Calculated properties

1. LiMn$_{2}$GaO$_{4}$ [I$\bar{4}$2m]: hybrid DFT (HSE06) (remark: not the ground state) ΔH$_{f}$ -2.0 eV/atom
2. Zr$_{6}$N$_{2}$O [P$\bar{3}$1m]: r²SCAN+rVV10 ΔH$_{f}$ -1.6 eV/atom
3. NbW$_{2}$ [C2/m]: RPA@r²SCAN ΔH$_{f}$ 0.0 eV/atom
4. In$_{2}$Al$_{2}$AsBi$_{3}$ [P$\bar{4}$m2]: PET-OMAD-S (machine-learned potential) ΔH$_{f}$ 0.0 eV/atom
5. Rb2Cu2TeSe [Amm2]: DFT (PBEsol) ΔH$_{f}$ -0.6 eV/atom
6. LaCu$_{2}$Zn$_{2}$ [I4/mmm]: DFT (r2SCAN) ΔH$_{f}$ -0.2 eV/atom
7. AlGaSe$_{5}$ [I$\bar{4}$]: LDA+SOC ΔH$_{f}$ -0.5 eV/atom
8. Mg$_{3}$ZnS$_{2}$Te$_{2}$ [R3m]: hybrid DFT (HSE06) ΔH$_{f}$ -1.1 eV/atom
9. B$_{5}$P$_{3}$NSb [R3m]: r²SCAN+SOC (remark: doubtful: it includes the strain energy of another functional's geometry) ΔH$_{f}$ 0.0 eV/atom
10. Ta$_{2}$VC$_{2}$ [R$\bar{3}$m]: DFT (PBEsol) ΔH$_{f}$ -0.6 eV/atom
11. Ga$_{2}$Al$_{2}$P$_{3}$Sb [P3m1]: hybrid DFT (HSE06) ΔH$_{f}$ -0.5 eV/atom
12. InGa$_{2}$Al$_{2}$N$_{5}$ [Imm2]: PET-OMAD-S (machine-learned potential) ΔH$_{f}$ -0.8 eV/atom
13. K$_{6}$H$_{4}$IBr [C2/m]: DFT (PBEsol) ΔH$_{f}$ -0.7 eV/atom
14. Zr2InGa [P4/mmm]: PET-OMat-S (machine-learned potential) ΔH$_{f}$ -0.4 eV/atom
15. Sc4As3Te [Cmmm]: optB86b-vdW (remark: doubtful: it includes the strain energy of another functional's geometry) ΔH$_{f}$ -1.4 eV/atom
16. MoIr$_{2}$Zn [P4/mmm]: PET-OMat-S (machine-learned potential) ΔH$_{f}$ -0.3 eV/atom
17. Sr2AuO2F [R-3m]: LAK (remark: doubtful: it includes the strain energy of another functional's geometry) ΔH$_{f}$ -2.7 eV/atom
18. MgTi$_{2}$Pd$_{3}$ [P4/mmm]: DFT (PBEsol) ΔH$_{f}$ -0.6 eV/atom
19. Mg$_{2}$HgZnSe$_{4}$ [P$\bar{4}$m2]: optB88-vdW ΔH$_{f}$ -0.9 eV/atom
20. Ti$_{3}$AlB$_{4}$ [Pmmm]: hybrid DFT (HSE06) (remark: doubtful: it includes the strain energy of another functional's geometry) ΔH$_{f}$ -0.9 eV/atom
21. InAl$_{2}$PAs$_{2}$ [Cm]: hybrid DFT (HSE06) (remark: doubtful: it includes the strain energy of another functional's geometry) ΔH$_{f}$ -0.6 eV/atom
22. Ge$_{4}$Sn$_{2}$SiC [Pm]: hybrid DFT (HSE06) ΔH$_{f}$ 0.4 eV/atom
23. Mg3CdO4 [R-3m]: DFT (PBEsol) ΔH$_{f}$ -2.3 eV/atom
24. Ti$_{2}$MoSb [P4/mmm]: optB88-vdW ΔH$_{f}$ -0.2 eV/atom
25. ScNb2Zn [P4/mmm]: BEEF-vdW ΔH$_{f}$ 0.0 eV/atom
26. GaAl6N3As4 [C2/m]: DFT (r2SCAN) ΔH$_{f}$ -0.5 eV/atom
27. TlSrRbCl₆ [P312, trigonal]: MACE-MPA-0 (machine-learned potential) ΔH$_{f}$ -1.7 eV/atom
28. InGaSSe [P6$_{3}$mc]: optB88-vdW (remark: doubtful: it includes the strain energy of another functional's geometry) ΔH$_{f}$ -0.6 eV/atom
29. GaAlNP [R3m]: rVV10 (remark: doubtful: it includes the strain energy of another functional's geometry) ΔH$_{f}$ -0.5 eV/atom
30. ScInN$_{2}$ [R$\bar{3}$m]: DFT (PBEsol) ΔH$_{f}$ -1.0 eV/atom
31. Hf$_{2}$TaAlC$_{4}$ [Pmmm]: r²SCAN+SOC ΔH$_{f}$ -0.6 eV/atom
32. Sr3Hf2TiPt6 [Cmmm]: OFR2 ΔH$_{f}$ -0.9 eV/atom